DFT results

Crystal & Space group & Case & Functional & Remark & Result \\
\hline
marcasite-type RuTe2 & Pnnm & (100) surface, 13.4 Å film & DFT (PBE) & - & average nearest-neighbor distance ⟨d_NN⟩ 2.598 Å; vertical distance between the film's topmost and bottommost nuclei 12.94 Å; closest atom–atom distance 2.521 Å \\
(0001) hexagonal La₂O₃ surface & P3̄m1 & d_slab = 6.0 Å & DFT (PBEsol) & - & average nearest-neighbor distance ⟨d_NN⟩ 2.406 Å; vertical distance between the film's topmost and bottommost nuclei 4.155 Å; closest atom–atom distance 2.333 Å \\
(010) TaNbWC₃ surface & Imm2 & d_slab = 4.4 Å & DFT (PBE) & - & average nearest-neighbor distance ⟨d_NN⟩ 2.134 Å; vertical distance between the film's topmost and bottommost nuclei 2.346 Å; closest atom–atom distance 2.035 Å \\
(112̄0) CrNbC₂ surface & P6̄m2 & d_slab = 7.3 Å & DFT (PBE) & doubtful & average nearest-neighbor distance ⟨d_NN⟩ 2.001 Å; vertical distance between the film's topmost and bottommost nuclei 5.899 Å; closest atom–atom distance 1.873 Å \\
AlB2N3 & Imm2 & (100) surface, 6.8 Å film & DFT (PBE) & - & average nearest-neighbor distance ⟨d_NN⟩ 1.582 Å; vertical distance between the film's topmost and bottommost nuclei 5.586 Å; closest atom–atom distance 1.463 Å \\
(110) tetragonal WSi₂ surface & - & d_slab = 15.9 Å & DFT (PBEsol) & - & average nearest-neighbor distance ⟨d_NN⟩ 2.548 Å; vertical distance between the film's topmost and bottommost nuclei 13.66 Å; closest atom–atom distance 2.490 Å \\
(112̄0) YAlO₃ surface & R3̄c & d_slab = 10.6 Å & DFT (PBE) & - & average nearest-neighbor distance ⟨d_NN⟩ 1.950 Å; vertical distance between the film's topmost and bottommost nuclei 9.867 Å; closest atom–atom distance 1.830 Å \\
PtCu3 & Pmmm & (110) surface, 4.3 Å film & DFT (PBE) & - & average nearest-neighbor distance ⟨d_NN⟩ 2.594 Å; vertical distance between the film's topmost and bottommost nuclei 2.155 Å; closest atom–atom distance 2.591 Å \\
SnPtS₄ & P2/m & free-standing 2D crystal, 1-layer & PBE+D3(BJ) & - & average nearest-neighbor distance ⟨d_NN⟩ 2.428 Å; thickness between the outermost atoms 2.827 Å; unit-cell edge length a 3.603 Å; b lattice parameter 6.224 Å \\
delafossite AgAlO2 & R-3m & (11-20) surface, 8.7 Å film & DFT (PBE) & - & average nearest-neighbor distance ⟨d_NN⟩ 1.919 Å; vertical distance between the film's topmost and bottommost nuclei 7.562 Å; closest atom–atom distance 1.786 Å \\
(001) beta-FeB surface & - & d_slab = 9.9 Å & DFT (PBEsol) & - & average nearest-neighbor distance ⟨d_NN⟩ 1.918 Å; vertical distance between the film's topmost and bottommost nuclei 8.917 Å; closest atom–atom distance 1.684 Å \\
(110) Fe₂CoNi surface & P4/mmm & d_slab = 4.1 Å & DFT (PBE) & - & average nearest-neighbor distance ⟨d_NN⟩ 2.385 Å; vertical distance between the film's topmost and bottommost nuclei 2.205 Å; closest atom–atom distance 2.378 Å \\